Calculated properties

r²SCAN+rVV10 gives the reaction Si-CH3 + NH3 → Si-NH2 + CH4 of one molecule with one Si-CH3 bond in methyl-terminated OSG (SiCOH) with Me/Si ≈ 0.67 (Si27C18O45H54 cell) (pre-reactive complex, single site picked for low TS energy, d(Si–C) = 1.83 Å, attacked Si coordination 3 O + 1 C, leaving C coordination 3 H + 1 Si, angles to the bond at C = 110°, 110°, 112°) (remark: the glass is a bond-switching model) a distance from the attacked Si to the leaving C of 1.88 Å, a distance from the attacked Si to the molecule's N of 2.16 Å, a distance from the molecule's N to the transferred H of 1.02 Å and a distance from the leaving C to the transferred H of 2.68 Å.